B₂NP [R3m], +1.5% biaxial strain in the (0001) plane, other dimensions held | HSE06@PBE | calculated energy gap 1.4 eV
CaAg₂GeO₄ [I4̄2m] | PBE | calculated energy gap 0.5 eV
AlN [F-43m], +1.5% uniaxial strain along [111] | B3PW91 | calculated energy gap 4.9 eV [expt.: unstrained AlN (zinc blende, F-43m): band gap = 5.34 eV (indirect)]
AlAsO4 [I-4] | PBE0@PBE | calculated energy gap 7.0 eV
Al₄As₃Sb [Cm], +0.5% biaxial strain in the (010) plane | PBE | calculated energy gap 0.9 eV
Zr₂CSi [Pmmn], at 3 GPa | PBE | calculated energy gap 0.0 eV
Ga2PAs [Pm] | PBEsol | calculated energy gap 1.0 eV [expt.: GaP0.5As0.5 (alloy, F-43m): band gap = 2.05 eV]
Mg₄Se₃Te [P3m1], +0.8% uniaxial strain along [1-100] | GLLB-SC | calculated energy gap 3.5 eV